DFT results

- orthorhombic intermetallic TaCoZn [#63]: DFT (r2SCAN) average imaginary part of the interband relative permittivity (800–2500 nm) 31
- monoclinic intermetallic MgRhAu [#8]: DFT (r2SCAN) average imaginary part of the interband relative permittivity (800–2500 nm) 38
- tetragonal intermetallic Ta4Ru5In [#123]: DFT (r2SCAN) average imaginary part of the interband relative permittivity (800–2500 nm) 31
- L10 NiPt [P4/mmm]: DFT (r2SCAN) average imaginary part of the interband relative permittivity (800–2500 nm) 42
- hexagonal zirconium nickel telluride Zr6NiTe2 [#189]: DFT (r2SCAN) average imaginary part of the interband relative permittivity (800–2500 nm) 38
- hexagonal intermetallic Pt2TaGa [#194]: DFT (r2SCAN) average imaginary part of the interband relative permittivity (800–2500 nm) 14
- HfTiCAs [P-6m2]: DFT (r2SCAN) average imaginary part of the interband relative permittivity (800–2500 nm) 16
- cubic rubidium cobalt hydride Rb4CoH6 [#229]: DFT (r2SCAN) average imaginary part of the interband relative permittivity (800–2500 nm) 0.91
- TiPt2Au [Pmmn]: DFT (r2SCAN) average imaginary part of the interband relative permittivity (800–2500 nm) 29
- orthorhombic intermetallic Sc6NbIn5 [#65]: DFT (r2SCAN) average imaginary part of the interband relative permittivity (800–2500 nm) 30
- tetragonal intermetallic Mg3Rh4Ga [#123]: DFT (r2SCAN) average imaginary part of the interband relative permittivity (800–2500 nm) 18
- monoclinic titanium tantalum fluoride TiTaF [#8]: r2SCAN+rVV10 average imaginary part of the interband relative permittivity (800–2500 nm) 29